DFT results

According to HSE06, Lu-substituted wurtzite Al$_{0.67}$Sc$_{0.33}$N (8.33% cation-site substitution) (zero external stress, random alloy modelled by one Al$_{28}$Sc$_{16}$Lu$_{4}$N$_{48}$ SQS, no domain walls) (remark: the same calculation in r2SCAN+rVV10 missed its lab check) has a piezoelectric strain constant d$_{33}$ of 28.9 pm/V, a piezoelectric strain constant d$_{31}$ of -10.5 pm/V, a piezoelectric strain constant d$_{15}$ of -2.3 pm/V and an effective d33,f of a film clamped by its substrate, along c of 14.01 pm/V. At the r2SCAN+rVV10 level, Sc,F-codoped polar orthorhombic ZrO$_{2}$ (Pca2₁) with Sc on 12.5% of cation sites and F on 6.25% of anion sites (fully relaxed, one Zr$_{28}$Sc$_{4}$O$_{60}$F$_{4}$ special quasirandom structure (SQS), single-domain, x_1 along the long axis and x_3 along P, with P referenced to fluorite) (remark: not checked against measurements) shows a piezoelectric strain constant d$_{33}$ of -1.9 pm/V, a piezoelectric strain constant d$_{31}$ of -2.3 pm/V, a piezoelectric strain constant d$_{32}$ of -3.0 pm/V, a piezoelectric strain constant d$_{15}$ of -3.2 pm/V, a piezoelectric strain constant d$_{24}$ of 7.2 pm/V and an effective d33,f of a film clamped by its substrate, along c of -3.60 pm/V. At the r2SCAN level, wurtzite AlN alloyed with Be and Hf at 25% and 25% of the cation sites, respectively (zero external stress, random alloy modelled by one Al$_{24}$Be$_{12}$Hf$_{12}$N$_{48}$ SQS, no domain walls) (remark: the same calculation in r2SCAN+rVV10 missed its lab check) shows a piezoelectric strain constant d$_{33}$ of 19.8 pm/V, a piezoelectric strain constant d$_{31}$ of -7.4 pm/V, a piezoelectric strain constant d$_{15}$ of 0.1 pm/V and an effective d33,f of a film clamped by its substrate, along c of 12.55 pm/V. At the PBEsol level, polar orthorhombic (Pca21) ZrO2 with Al on 6.25% of the cation sites, compensating vacancies on 1.56% of the O sites and uncompensated vacancies on 1.56% of the O sites (stress-free, one quasi-random Zr30Al2O62 cell, single domain, axis 1 the long one and 3 along the polarization as counted from fluorite) (remark: not checked against measurements; uncertain, as one strain is very soft) shows a piezoelectric strain constant d$_{33}$ of -2.7 pm/V, a piezoelectric strain constant d$_{31}$ of -3.3 pm/V, a piezoelectric strain constant d$_{32}$ of -2.5 pm/V, a piezoelectric strain constant d$_{15}$ of -7.9 pm/V and a piezoelectric strain constant d$_{24}$ of 13.3 pm/V. According to r2SCAN, Dy-substituted wurtzite GaN (33.3% cation-site substitution) (zero external stress, random alloy modelled by one Ga$_{32}$Dy$_{16}$N$_{48}$ SQS, no domain walls) (remark: the same calculation in r2SCAN+rVV10 missed its lab check) has a piezoelectric strain constant d$_{33}$ of 13.8 pm/V, a piezoelectric strain constant d$_{31}$ of -6.1 pm/V, a piezoelectric strain constant d$_{15}$ of -5.2 pm/V and an effective d33,f of a film clamped by its substrate, along c of 7.39 pm/V. According to PBEsol, La,F-codoped polar orthorhombic ZrO$_{2}$ (Pca2₁) with La on 3.12% of cation sites and F on 1.56% of anion sites (fully relaxed, one Zr$_{31}$LaO$_{63}$F special quasirandom structure (SQS), single-domain, x_1 along the long axis and x_3 along P, with P referenced to fluorite) (remark: not checked against measurements) has a piezoelectric strain constant d$_{33}$ of -2.7 pm/V, a piezoelectric strain constant d$_{31}$ of -2.6 pm/V, a piezoelectric strain constant d$_{32}$ of -2.8 pm/V, a piezoelectric strain constant d$_{15}$ of -3.4 pm/V, a piezoelectric strain constant d$_{24}$ of 9.9 pm/V and an effective d33,f of a film clamped by its substrate, along c of -4.54 pm/V. According to PBEsol, wurtzite AlN alloyed with Ca and Ta at 16.7% and 8.33% of the cation sites, respectively (zero external stress, random alloy modelled by one Al$_{36}$Ca$_{8}$Ta$_{4}$N$_{48}$ SQS, no domain walls) (remark: the same calculation in r2SCAN+rVV10 missed its lab check) has a piezoelectric strain constant d$_{33}$ of 12.4 pm/V, a piezoelectric strain constant d$_{31}$ of -4.9 pm/V, a piezoelectric strain constant d$_{15}$ of -5.2 pm/V and an effective d33,f of a film clamped by its substrate, along c of 7.65 pm/V. At the r2SCAN+rVV10 level, Hf$_{0.5}$Zr$_{0.5}$O$_{2}$:Ge (Pca2₁, Ge on 9.38% of cation sites) (fully relaxed, one Zr$_{15}$Hf$_{14}$Ge$_{3}$O$_{64}$ special quasirandom structure (SQS), single-domain, x_1 along the long axis and x_3 along P, with P referenced to fluorite) (remark: not checked against measurements; uncertain, as one strain is very soft) shows a piezoelectric strain constant d$_{33}$ of -2.8 pm/V, a piezoelectric strain constant d$_{31}$ of -7.7 pm/V, a piezoelectric strain constant d$_{32}$ of -1.5 pm/V, a piezoelectric strain constant d$_{15}$ of -9.8 pm/V and a piezoelectric strain constant d$_{24}$ of 13.9 pm/V.